First-principles data

| Compound | System | Method | Remark | q_IAO(Si) in the ground state [e] |
|---|---|---|---|---|
| SiO2 on 4H-SiC(1-100) | Si atom (bonded to 1 H at 1.47 Å and 3 C at 1.86 to 1.89 Å; 0.4 Å into the 4H-SiC from the interface) in a stack | DFT-HSE06 | one small model of the interface | 0.90 |